Simulation summary

HSE06 on r2SCAN+rVV10 geometries gives Mg in place of Zn paired with Mg in place of Zn at the 180° domain wall on (21-30) in wurtzite ZnO (an IDB* with a kink every 2½ cells, whose step moves those kinks, charge 0, defect at (0.333, 0.667, 0) and (-0.667, -0.333, 0) of the non-polar parent's cell, one defect per 89 Å² of wall) (remark: not checked against measurements) a binding energy to the wall (positive if they attract) of 0.025 eV and a size of its energy difference between the two domains of 0.000 eV.

r2SCAN+rVV10 gives Si in place of Hf at the 180° domain wall on (010) in polar orthorhombic (Pca21) Hf0.5Zr0.5O2 (with the tetragonal pattern reversed and the polar layers in register, which is locally Pbca, cations ordered in planes that alternate along c, at +1% biaxial strain across the polar axis, charge 0, defect at (0, 0, 0) of the non-polar parent's cell, one defect per 53 Å² of wall) (remark: not checked against measurements) a binding energy to the wall (positive if they attract) of -0.033 eV and a size of its energy difference between the two domains of 0.000 eV.

PBEsol on r2SCAN+rVV10 geometries predicts that Ti in place of Ga at the 180° domain wall on (21-30) in wurtzite GaN (an IDB* with a kink every 2½ cells, whose step moves those kinks, charge +1, one defect per 87 Å² of wall) (remark: not checked against measurements; uncorrected for its images' field, which can attract the wall) has a binding energy to the wall (positive if they attract) of 0.192 eV and a size of its energy difference between the two domains of 0.000 eV.

HSE06 on r2SCAN+rVV10 geometries predicts that paired Si_Hf and V_O at the 180° DW on (100) in o-HfO<sub>2</sub> (Pca2_1) (tetragonal component reversed, polar layers kept in register, charge 0, sites (0, 0, 0) and (0.25, -0.25, 0.25) in fractional coordinates of the non-polar parent cell, O site coordination 3, 51 Å² of wall for each defect) (remark: not checked against measurements; the defect partly reverses its neighbours; the wall is held partway through a step, so it depends on the defects' spacing) has a binding energy to the wall (positive if they attract) of 0.614 eV.

r2SCAN+rVV10 gives Mn in place of Ti paired with a vacancy of O at the head-to-tail 90° domain wall on (101) in tetragonal PbTiO3 (charge 0, defect at non-polar parent-cell positions (0.5, 0.5, 0.5) and (0.5, 0.5, 1), wall coverage one defect per 89 Å²) (remark: not checked against measurements) a binding energy to the wall (positive if they attract) of 0.068 eV and a size of its energy difference between the two domains of 0.730 eV.